| Crystal | Case | Method | Remark | Result |
|---|---|---|---|---|
| near-interface Si vacancy at nitrided SiO₂ on the polar faces of 4H-SiC | 3.2 Å into the 4H-SiC from interface 1, the Si face, (0001), of 4H-SiC against nitrided SiO2, at a site bonded to 4 C | DFT-HSE06 | one site in one model; this method missed its lab check | isotropic C-13 hyperfine coupling of the atom with the most spin (charge state -1) 21.3 MHz |
| carbon on the oxygen site with added hydrogen near the interface of a-SiO₂ on a-InGaZnO₄ | in the amorphous SiO₂, 1.2 Å away from interface 1 | DFT-HSE06 | one site in one model; its depth differs with its charge; this method missed its lab check | isotropic C-13 hyperfine coupling of the atom with the most spin (charge state +2) 74.5 MHz |
| carbon on the oxygen site with added hydrogen near the interface of a-HfO₂ on a-In₂O₃ | in the amorphous In₂O₃, 6.4 Å away from interface 1 | DFT-HSE06 | one site in one model; this method missed its lab check | isotropic C-13 hyperfine coupling of the atom with the most spin (charge state +4) -12.2 MHz |